HSE06 gives orthorhombic Au3AlO4 (No. 65) a theoretical band gap of 0.91 eV.
the RPA on the volume (on r²SCAN's orbitals) gives tetragonal NiTh4N4 (No. 139) a volume by the RPA of 16.66 Å³ per atom.
r2SCAN gives trigonal In3Ge2 (No. 164) a formation energy of 0.01 eV/atom.
G0W0 from r²SCAN (with r²SCAN's spin-orbit coupling added) predicts that Ba2Bi2O7 (Imma) has a theoretical least direct gap by G0W0 with spin-orbit coupling of 1.99 eV and a theoretical excess of the least direct gap over the band gap by G0W0 with spin-orbit coupling of 0.26 eV.
r²SCAN+rVV10 predicts that triclinic Mn2GeSe5 (No. 2) has a volume of 23.0 Å³/atom.
r2SCAN gives CoB (I41/amd) a bulk modulus of 309 GPa.
r²SCAN+rVV10 predicts that a (610)-oriented β-tellurium dioxide surface has a surface energy of 0.34 J/m2.
r2SCAN gives orthorhombic Sc2Zr2O7 (No. 38) a bulk modulus of 206 GPa.
r2SCAN gives trigonal Ta2Zn4N (No. 143) a density of 10.91 g/cm³, an energy above competing phases of 103 meV/atom, a cohesive energy of 4.16 eV/atom and a states at Fermi level of 0.27 per eV per atom.
r2SCAN predicts that Nb2HgZn2Al2Si2 (I4/mmm) has a net magnetic moment of 0.00 μB/atom.
r2SCAN gives cubic TaNb2O5 (No. 223) a volume of 11.9 Å³/atom.
HSE06 predicts that tetragonal AgAu4Zn4Ga (No. 83) has a theoretical band gap of 0.00 eV.
r2SCAN predicts that rhombohedral Al4SiC2 (No. 166) has a density of 2.69 g/cm³, an energy above competing phases of 140 meV/atom, a cohesive energy of 4.91 eV/atom and a states at Fermi level of 0.17 per eV per atom.
r2SCAN gives orthorhombic WCoBe (No. 63) a shear modulus of 134.6 GPa and a Young's modulus of 340 GPa.
r2SCAN predicts that a (100)-oriented cubic KBa4B3N6 surface (No. 229) (remark: may be polar) has a surface energy of 1.34 J/m2.
r2SCAN predicts that tetragonal Li4AgTiSi2O9 (No. 99) has a formation energy of -2.48 eV/atom.